When AgFePt6 (P4/mmm, tetragonal) is calculated with r2SCAN meta-GGA, the imaginary part of the interband dielectric function at 3 eV is 12 and the imaginary part of the interband dielectric function at 5 eV is 4.8.
When Ba2O18Pt7 (P-1, triclinic) is calculated with r2SCAN meta-GGA, the Pugh ratio (K/G) is 1.97, the longitudinal wave velocity is 4.95 km s⁻¹, the transverse acoustic velocity is 2.72 km s⁻¹, the mean sound velocity v_m is 3.03 km s⁻¹, the Debye temperature is 393 K and the minimum lattice contribution to the thermal conductivity is 1.1 W m-1 K-1.
We ran r2SCAN meta-GGA on HfZrAs2 (P63mc) and found that its bulk resistivity times mean free path along the axis where the product is largest is 41.1 ×10⁻¹⁶ Ω m².
We ran r2SCAN meta-GGA on SbTi6Zn (Pm-3, cubic) and found that its mean Ti Bader volume is 14.3 Å³, its mean Zn Bader volume is 22.1 Å³ and its mean Sb Bader volume is 28.1 Å³.